tetragonal lanthanum dicarbide [#139], r2SCAN structure / PBEsol / ballistic conductance per area (across the (001) plane): 0.694 ×10¹⁵ S/m² / ballistic conductance per area (across the (100) plane): 0.565 ×10¹⁵ S/m² / ballistic conductance per area (across the (110) plane): 0.531 ×10¹⁵ S/m² / ballistic conductance per area (across the (101) plane): 0.602 ×10¹⁵ S/m² / ballistic conductance per area (across the (111) plane): 0.560 ×10¹⁵ S/m²
NiPdSi [#189], r2SCAN structure / r2SCAN + SOC / ballistic conductance per area (across the (0001) plane): 0.444 ×10¹⁵ S/m² / ballistic conductance per area (across the (10-10) plane): 0.356 ×10¹⁵ S/m² / ballistic conductance per area (across the (11-20) plane): 0.363 ×10¹⁵ S/m² / ballistic conductance per area (across the (10-11) plane): 0.413 ×10¹⁵ S/m²
AuTlSb [#33], r2SCAN structure, axes c < a < b / r2SCAN + SOC (remark: without dispersion, so weakly bound layers or chains may lie too far apart) / ballistic conductance per area (across the (111) plane): 0.0986 ×10¹⁵ S/m²
ZrBe5 [#191], r2SCAN structure / HSE06 / ballistic conductance per area (across the (0001) plane): 0.352 ×10¹⁵ S/m² / ballistic conductance per area (across the (10-10) plane): 0.393 ×10¹⁵ S/m² / ballistic conductance per area (across the (11-20) plane): 0.392 ×10¹⁵ S/m² / ballistic conductance per area (across the (10-11) plane): 0.381 ×10¹⁵ S/m²